Task: estimate the RPBE on r2SCAN geometries result for Ca diffusion by exchange with a vacancy in cubic RuTi in Pm-3m, #221 (from substitutional Ca on the Ru sublattice plus an Ru vacancy, the most stable pair having Ca on an Ti site) (remark: the same calculation in r2SCAN missed its lab check; a structure wasn't relaxed in its final electronic state; may not be converged with the cell's size; an upper bound).
Answer: activation energy of diffusion at a fixed vacancy concentration 3.59 eV

Task: estimate the r2SCAN result for Co migration by the vacancy mechanism in Ni3Si in Pm-3m (on Ni's site, paired with a vacancy of Ni) (remark: this method missed its lab check; an upper bound).
Answer: activation energy of diffusion at a fixed vacancy concentration 1.13 eV

Task: estimate the PBEsol on r2SCAN geometries result for Fe migration by the vacancy mechanism in HfC in Fm-3m (on Hf's site, paired with a vacancy of Hf) (remark: the same calculation in r2SCAN missed its lab check; a lower path may be missing).
Answer: activation energy of diffusion at a fixed vacancy concentration 3.07 eV

Q: What does PBEsol on r2SCAN geometries give for Os diffusion by exchange with a vacancy in hexagonal WC in P-6m2, #187 (occupying the W lattice site, associated with a missing W atom) (remark: the same calculation in r2SCAN missed its lab check)?
A: The activation energy of diffusion at a fixed vacancy concentration is 3.98 eV.

Q: What does PBEsol on r2SCAN geometries give for Zn diffusion by exchange with a vacancy in hexagonal MoP in P-6m2, #187 (occupying the Mo lattice site, associated with a missing Mo atom) (remark: the same calculation in r2SCAN missed its lab check; a structure wasn't relaxed in its final electronic state; a saddle isn't fully relaxed)?
A: The activation energy of diffusion at a fixed vacancy concentration is 3.76 eV.

Q: What does RPBE on r2SCAN geometries give for Sb diffusion by exchange with a vacancy in tetragonal NbAl3 in I4/mmm, #139 (occupying the Al lattice site, associated with a missing Al atom) (remark: the same calculation in r2SCAN missed its lab check)?
A: The activation energy of diffusion at a fixed vacancy concentration is 0.32 eV.

Q: What does r2SCAN give for Os diffusion by exchange with a vacancy in tetragonal Nb4N3 in I4/mmm, #139 (occupying the Nb lattice site, associated with a missing Nb atom) (remark: this method missed its lab check)?
A: The activation energy of diffusion at a fixed vacancy concentration is 3.06 eV.

Q: What does PBEsol on r2SCAN geometries give for Re migration by the vacancy mechanism in Ni2Al3 in P-3m1 (on Ni's site, paired with a vacancy of Ni) (remark: the same calculation in r2SCAN missed its lab check)?
A: The activation energy of diffusion at a fixed vacancy concentration is 2.17 eV.

Q: What does r2SCAN give for Os diffusion by exchange with a vacancy in hexagonal Ti2AlN in P63/mmc, #194 (occupying the Al lattice site, associated with a missing Al atom) (remark: this method missed its lab check)?
A: The activation energy of diffusion at a fixed vacancy concentration is 1.05 eV.

Q: What does RPBE on r2SCAN geometries give for Be diffusion by exchange with a vacancy in hexagonal NbB2 in P6/mmm, #191 (occupying the Nb lattice site, associated with a missing Nb atom) (remark: the same calculation in r2SCAN missed its lab check)?
A: The activation energy of diffusion at a fixed vacancy concentration is 4.62 eV.

Task: estimate the RPBE on r2SCAN geometries result for Cd diffusion by exchange with a vacancy in cubic PtAl2 in Fm-3m, #225 (occupying the Al lattice site, associated with a missing Al atom) (remark: the same calculation in r2SCAN missed its lab check).
Answer: activation energy of diffusion at a fixed vacancy concentration 0.71 eV

Task: estimate the optB86b-vdW on r2SCAN geometries result for Be diffusion by exchange with a vacancy in cubic NiAl in Pm-3m, #221 (occupying the Al lattice site, associated with a missing Al atom) (remark: the same calculation in r2SCAN missed its lab check; an upper bound).
Answer: activation energy of diffusion at a fixed vacancy concentration 1.84 eV